First-principles data

Sc2Ge2S5 (space group P-3m1), sheet, 2 layers by DFT-LDA => electron affinity 5.34 eV
rhombohedral indium trifluoride(11-20) surface (space group No. 167), 13.5 Å film by DFT-LDA => electron affinity 7.24 eV
rhombohedral lithium gallium diselenide(11-20) surface (space group No. 160), 4.1 Å film by GGA-PBE => electron affinity 3.68 eV
monoclinic Ga4AsSb3(010) surface (space group No. 8), 10.6 Å film by GGA-PBEsol => electron affinity 4.13 eV